Formula & Case & Theory & Remark & Result \\
\hline
free-standing (001) slab of polar orthorhombic (Pca21) HfO₂ with 6 cation layers & polar direction [001], N substituting for lattice O (positive face) and adsorbed H⁺ (negative face), each at 1 per 26 Å² cell & r2SCAN+rVV10 & not checked against measurements & change from the bulk in the spacing between cation layers 1 and 2 (counted from the polarization's positive face) -11.5 %; change from the bulk in the spacing between cation layers 2 and 3 (counted from the polarization's positive face) 1.0 %; change from the bulk in the spacing between cation layers 3 and 4 (counted from the polarization's positive face) -1.0 %; change from the bulk in the spacing between cation layers 4 and 5 (counted from the polarization's positive face) 0.4 %; change from the bulk in the spacing between cation layers 5 and 6 (counted from the polarization's positive face) -1.3 % \\
free-standing (001) slab of polar orthorhombic (Pca21) ZrO₂ with 8 cation layers & Ps along c, 1 × (OH⁻ on the + face, H⁺ on the − face) adsorbed per cell of area 27 Å² & r2SCAN+rVV10 & not checked against measurements & change from the bulk in the spacing between cation layers 1 and 2 (counted from the polarization's positive face) -3.8 %; change from the bulk in the spacing between cation layers 2 and 3 (counted from the polarization's positive face) -0.5 %; change from the bulk in the spacing between cation layers 3 and 4 (counted from the polarization's positive face) -0.4 %; change from the bulk in the spacing between cation layers 4 and 5 (counted from the polarization's positive face) -0.1 %; change from the bulk in the spacing between cation layers 5 and 6 (counted from the polarization's positive face) -0.1 %; change from the bulk in the spacing between cation layers 6 and 7 (counted from the polarization's positive face) 0.6 % \\
m-Hf₀.₅Zr₀.₅O₂ (111) slab in vacuum (P21/c, 5 cation layers) & Hf/Zr alternating plane by plane, after adsorption of 6 H₂O per side per 49 Å² cell & r2SCAN+rVV10 & not checked against measurements; some molecules are loosely bound and turn easily; sensitive to the arrangement of H & change from the bulk in the spacing between cation layers 1 and 2 (counted from the face with the higher vacuum level) 0.1 %; change from the bulk in the spacing between cation layers 2 and 3 (counted from the face with the higher vacuum level) 0.4 %; change from the bulk in the spacing between cation layers 3 and 4 (counted from the face with the higher vacuum level) 0.3 %; change from the bulk in the spacing between cation layers 4 and 5 (counted from the face with the higher vacuum level) 0.2 % \\